orthorhombic ordered Mg₀.₅Zn₀.₅O (Pmc2₁), gallium incorporated on the zinc sublattice, ordered phase of the alloy by r²SCAN with HSE06 band edges + a hydrogenic model with r²SCAN's band mass (remark: the host's gap may be too narrow; this method missed its lab check) => transition level above valence band (+1/0) 3.78 eV, transition level below conduction band (+1/0) 0.08 eV